formula, space group, method, V/N [Å^3/atom]
LaTiTaO6, Pna21, r²SCAN, 12.6
FeNiAl2Si, P3m1, r²SCAN, 13.1
Ba4Al3B3O13, P-43n, r²SCAN, 15.0
Li2IrSb, F-43m, r²SCAN, 15.0
Cs2CuSbCl6, Fm-3m, HSE06, 28.9
Y2Fe3Os, R-3m, PBE, 16.6
GdNi2Ge2, I4/mmm, PBE, 16.5
Cs2Cr2Br5Cl, Cmmm, r²SCAN+U+rVV10, 29.7
InSnI3, Cmcm, r²SCAN, 40.5
CsPdCl3, Ibam, r²SCAN+rVV10, 29.8
KCo2TcS4, Cm, r²SCAN+rVV10, 23.5
MnPtZn, Pnma, r²SCAN, 14.4